DFT results

Q: What does ωB97M-V/SMD//B3LYP-D4 with no outer waters give for the aqueous [MoO2Cl2(OH)]²⁻ ion (trigonal bipyramidal, doublet)?
A: The minimum Mo–Cl Wiberg bond order is 0.44, the highest Wiberg bond index (WBI) between Mo and Cl is 0.47, the Wiberg bond index between molybdenum and the oxo oxygen is 1.52 and the Wiberg bond index (WBI) between Mo and the hydroxo ligand is 0.61.

Q: What does r2SCAN+rVV10 give for CH4 precursor or reactant on a dried a-SiO2 film surface with strained, exposed Si and 1.4 free OH/nm² (molecular adsorbate, areal density 0.69 nm⁻²) (remark: one small patch, and a learned potential made the glass; the surface is metastable, as it has a lower form)?
A: The surface deformation energy is 0.00 eV, the adsorbate deformation energy is 0.00 eV, the interaction energy between the deformed adsorbate and the deformed surface is -0.26 eV, the nonlocal dispersion contribution to the adsorption energy is -0.15 eV, the change in zero-point energy upon adsorption is 0.04 eV and the highest normal-mode wavenumber of the adsorbate in the harmonic approximation is 3150 cm-1.

Q: What does ωB97M-V//PBE0-D3(BJ) give for the gas-phase reaction CuCl(C2Me2) → CuCl + butyne (C2Me2: 2-butyne, butyne: 2-butyne) (remark: this method missed its lab check; unsure, as CCSD(T) disagrees)?
A: The bond-breaking enthalpy at 298 K is 159.8 kJ mol⁻¹, the Gibbs energy change on reaction at 298 K and 1 bar is 118 kJ mol⁻¹, the Gibbs energy change on reaction at 500 K and 1 bar is 89 kJ mol⁻¹ and the Gibbs energy change on reaction at 700 K and 1 bar is 61 kJ mol⁻¹.

Q: What does r2SCAN-D4/SMD//B3LYP-D4 give for Si–Si bond breaking by NH3 attack on SiH(SiH3)2-SiH3 in water (cluster model for Si) (microsolvated by 3 additional H2O, c(etchant) = 1 mol/L, direct path without an adduct) (remark: this method missed its lab check)?
A: The maximum Gibbs energy rise from the reactants or any minimum to a later transition state at 25 °C is 146.8 kJ mol⁻¹ and the common logarithm of the transition-state theory (TST) rate per bond per second in 1 molar etchant at 25 °C is -12.9.

Task: estimate the ωB97M-V//ωB97X-D3(BJ) result for the gas-phase dissociation Y(OMe)3⁺ → Y(OMe)2⁺ + OCH3 (remark: not checked against measurements).
Answer: energy of dissociation at 0 K 1.44 eV

Q: What does HSE06-D3(BJ)//r2SCAN+rVV10 give for the reaction Hf* + 4 F* + 3 NH3(g) → Hf vacancy + HfF(NH2)3(g) + 3 HF(g) at a top Hf atom (originally bonded to already come out onto the surface, 6.3 Å from its site, and has 6 F) on fluorinated (-111) facet of m-HfO2 carrying 18.3 F per square nanometre (on a reconstructed surface, cell area 1.31 nm²) (remark: r2SCAN+rVV10 missed its lab check on which materials etch; the surface has many rebuilt forms, and lower ones may exist; the surface is metastable, as it has a lower form)?
A: The overall reaction energy per removed atom is 6.09 eV.

Task: estimate the B2GP-PLYP-D3(BJ)//ωB97X-D3(BJ) result for the gas-phase dissociative ionization e⁻ + ZrCpH2 → ZrCpH + H⁺ + 2 e⁻ (remark: not checked against measurements).
Answer: thermochemical onset at 0 K 16.48 eV

Q: What does ωB97M-V/SMD//B3LYP-D4 give for the aqueous-phase hydrolysis of the Ge-Sn linkage by water in the GeH2(OH)-SnH3 cluster representing GeSn (direct pathway with no adduct intermediate, in pure water, 3 extra water molecules treated explicitly) (remark: this method missed its lab check; the change with temperature is unreliable)?
A: The maximum Gibbs energy rise from the reactants or any minimum to a later transition state at 80 °C is 128.4 kJ mol⁻¹, the lg(k/s⁻¹) per bond from Eyring theory in pure H2O at 80 °C is -6.1, the maximum Gibbs energy rise from the reactants or any minimum to a later transition state at 160 °C is 140.6 kJ mol⁻¹ and the lg(k/s⁻¹) per bond from Eyring theory in pure H2O at 160 °C is -4.0.

Q: What does PBEsol ΔSCF on r2SCAN+rVV10 geometries give for a Ta atom (bonded to 5 F, and to Cu of the surface) of intact adsorbed TaF5 on bare Cu(111) (coverage 1.14 per nm²) (remark: not checked against measurements; less sure for a transition metal in a compound)?
A: The Ta 4f7/2 binding energy shift relative to Ta bonded to 5 F in gas-phase TaF5, with the work function of the adsorbate-free surface added is -4.08 eV.

Q: What does r2SCAN+rVV10 give for polar orthorhombic (Pca21) ZrO2 with Si on 6.25% of the cation sites ((111) film at -2% biaxial strain, one quasi-random Zr30Si2O64 cell) (remark: the polar phase is strongly distorted)?
A: The cell volume normalised by the number of cation sites is 33.22 Å³, the ⟨δ_polar⟩ of the anions from fluorite sites is 0.209 Å and the in-plane film stress, averaged over the two in-plane directions (tensile > 0) is -7.1 GPa.

Q: What does HSE06 + transition-state theory with r2SCAN prefactors give for interstitial hydrogen in amorphous InGaZnO4 quenched at 270 K/ps (sample-averaged value) (remark: a learned potential made the glass; the activation energy is too high, to judge by measurements)?
A: The log10 of the defect diffusion coefficient in cm²/s at 100 °C, with the Fermi level at the CBM and trapping at charge -1 is -19.1, the log10 of the defect diffusion coefficient in cm²/s at 200 °C, with the Fermi level at the CBM and trapping at charge -1 is -15.3, the log10 of the defect diffusion coefficient in cm²/s at 300 °C, with the Fermi level at the CBM and trapping at charge -1 is -12.9 and the log10 of the defect diffusion coefficient in cm²/s at 400 °C, with the Fermi level at the CBM and trapping at charge -1 is -11.2.

Task: estimate the HSE06 on r2SCAN geometries result for an O atom (bonded to 1 In, 1 Ga and 2 Zn; 3.59 Å from the defect) at an O vacancy (charge +2; the missing O was bonded to 2 In and 1 Zn; nearest metals In at 2.6 Å, In at 2.6 Å, Zn at 2.9 Å, Ga at 3.1 Å and In at 3.5 Å) in amorphous In-Ga-Zn oxide (In:Ga:Zn = 3:1:1) (remark: such values missed their lab check; a learned potential made the glass; includes a lasting rearrangement of the glass; the sign means little, as η is near 1).
Answer: C_Q(¹⁷O) 1.91 MHz